an O vacancy in amorphous In-Ga-Zn oxide (In:Ga:Zn = 2:1:2) by HSE (remark: a learned potential made the glass; probably too shallow; leaves out levels buried in the valence band; some of its traps are shallow in r2SCAN, and may ionise in a larger cell) => site-to-site spread (SD) of the occupied defect Kohn-Sham eigenvalue, charge state 0 0.37 eV
an O vacancy holding one H in amorphous In-Ga-Zn oxide (In:Ga:Zn = 4:1:1) by HISS (remark: a learned potential made the glass; not checked against measurements; leaves out levels buried in the valence band; some of its traps are shallow in r2SCAN, and may ionise in a larger cell) => site-to-site spread (SD) of the occupied defect Kohn-Sham eigenvalue, charge state -1 0.43 eV